Calculated properties

[HSE12s] SrLaRh2N2 (P-4m2), point defect P_N, substitution level 1/8: density of states N(E) averaged over approximately E_F ± 0.4 eV = 0.313 states/eV per atom
[HSE12] ZrTi4Ir (010) surface (C2/m), 4.5 Å thick film: workfunction = 4.21 eV
[mBEEF] B5N4P (I-4): hole effective mass (harmonic mean over directions) = 0.551 m₀
[PBEsol] PdCuZnAl (P4mm), (110) surface, 10.7 Å film: workfunction = 4.77 eV
[r²SCAN+SOC] Sc2HfGe2 (P4/mbm), (100) surface, 14.2 Å film (remark: doubtful: it includes the strain energy of another functional's geometry): surface energy σ = 1.93 J m-2
[HSE06] Nb8Au (100) surface (I4/mmm), 14.5 Å thick film (remark: doubtful: it includes the strain energy of another functional's geometry): surface energy σ = 2.97 J m-2
[HSE06] Pd8Au3 (100) surface (C2/m), 8.5 Å thick film: calculated band gap = 0.00 eV
[optB88-vdW] NbIrCu4 (F-43m), neutral point defect Cu_Ir, 24-atom supercell, referenced to the pure elements (remark: doubtful: it includes the strain energy of another functional's geometry): energy of formation = 1.48 eV
[HSE06] Cu3AsSe4 (110) surface (Pmn21), 10.1 Å thick film: calculated band gap = 0.00 eV; vs measured: bulk Cu3AsSe4 (I-42m): band gap = 0.88 eV (298 K)
[r²SCAN+SOC] ordered InP0.25As0.5Sb0.25 (P-42m), neutral point defect As_Sb, 32-atom supercell, referenced to the pure elements (remark: doubtful: it includes the strain energy of another functional's geometry): energy of formation = -0.48 eV
[evGW0@r²SCAN] CoAlCl6 (C2), 2D form, layer number N = 1: calculated band gap = 5.70 eV
[SevenNet-0 (machine-learned potential)] NaGaSi (P63/mmc): mean atomic volume = 23.5 Å3/atom
[PBEsol] α-Ga2O3 (R-3c), Si substituting for Ga, 1 in 16: calculated width of the largest electronic gap close to E_F = 2.526 eV, calculated energy gap between occupied and unoccupied states = 0.000 eV; vs measured: undoped Ga2O3 (α, corundum, R-3c): band gap = 5.1 eV
[SCAN+rVV10] CrB-type vanadium monoboride (100) surface, 4.5 Å thick film: workfunction = 4.29 eV
[r²SCAN+SOC] Ti4MoBi (010) surface (C2/m), 3.4 Å thick film: density of states N(E) averaged over approximately E_F ± 0.2 eV = 1.560 states/eV per atom
[PBEsol] PtNiAl2 (110) surface (Fm-3m), 10.5 Å thick film: calculated band gap = 0.00 eV
[r2SCAN] hexagonal close-packed nickel, point defect Pd_Ni, substitution level 1/36: substitutional energy = 0.27 eV
[r2SCAN] Heusler FeCo2Ge (remark: doubtful): spin polarisation near the Fermi level = 10.45 %
[HISS] CdZnS2 (Pmc21), (010) surface, 6.9 Å film: calculated min. direct gap = 3.489 eV
[r2SCAN] ordered Sc0.25In0.25Al0.5N (P3m1), neutral point defect Va_Al (site 1 of 4), calculated in a cell of 48 atoms (remark: doubtful: the cell, or its vacuum, may be too small for this result): maximum change in position of a host atom = 1.585 Å
[AM05] LiMgCl2Br (100) surface (P21/m), 12.5 Å thick film: ionization energy = 7.10 eV
[PBEsol] Ta3MnGa2C2 (P3m1): lattice constant a = 6.124 Å, lattice parameter c = 13.01 Å
[vdW-DF2] PtV2S6, Ti substituting for V in a sheet, 1 in 6 (remark: doubtful): workfunction = 6.02 eV
[PET-OMAD-S (machine-learned potential)] Ta2NbMoS8 (Pmm2), point defect Br_S (next to 2 Mo and 1 Ta), substitution level 1/16 (remark: doubtful: it includes the strain energy of another functional's geometry): substitutional energy = 0.13 eV
[LDA] Zr4NiP (P4/mcc): density of states N(E) averaged over approximately E_F ± 0.4 eV = 0.965 states/eV per atom
[PBEsol] TaW4Mo4 (I4/mmm): C33 = 516.5 GPa, C44 = 126.0 GPa, Poisson's ratio (Voigt–Reuss–Hill average) = 0.293, speed of sound (longitudinal, polycrystalline) = 5.610 km/s, shear sound speed (polycrystalline) = 3.034 km/s, Debye temperature Θ_D from the average sound velocity = 402.6 K
[r²SCAN+rVV10] Pb4SnS5 (I4/m): mean atomic volume = 25.8 Å3/atom
[r²SCAN+SOC] ZrRuRhGa (110) surface (F-43m), 8.8 Å thick film: workfunction = 4.15 eV
[TASK] RhPd12Ag3 (P4/mmm), neutral Ag vacancy (site 1 of 2), 32-atom cell: density of states N(E) averaged over approximately E_F ± 0.4 eV = 0.953 states/eV per atom, spin polarisation near the Fermi level = -32.98 %, net magnetic moment of the simulation cell (spin only) = 9.613 μB, largest local magnetic moment (spin contribution) = 1.424 μB
[MACE-MPA-0 (machine-learned potential)] Cu2HgSnSe3S (Cm): B_0 = 52 GPa
[PBEsol] Sr2Pd4ZnSi3 (P-4m2): density of states N(E) averaged over approximately E_F ± 0.4 eV = 0.516 states/eV per atom
[LDA] PbSnS3 (010) surface (Pnma), 3.9 Å thick film: ionization energy = 6.26 eV